DFT results

Q: What does DFT (PBEsol) give for tetragonal (P42/nmc) Hf0.5Zr0.5O2 with In on 6.25% of the cation sites and Ta on 6.25% of the cation sites (stress-free, one quasi-random Hf14Zr14In2Ta2O64 cell) (remark: the same calculation in r2SCAN+rVV10 missed its lab check)?
A: The ΔE relative to the polar Pca2_1 phase is 49.5 meV per formula unit.

Task: estimate the r²SCAN+rVV10 result for wurtzite AlN alloyed with Zn and Ta at 33.3% and 16.7% of the cation sites, respectively (stress-free, one quasi-random Al24Zn16Ta8N48 cell, single domain) (remark: linear only in small strains).
Answer: electronic (clamped-ion) part of the piezoelectric coefficient e33 -0.67 C m⁻², piezoelectric tensor component e33, internal-displacement contribution 3.67 C m⁻² and C33 (clamped-ion) 419 GPa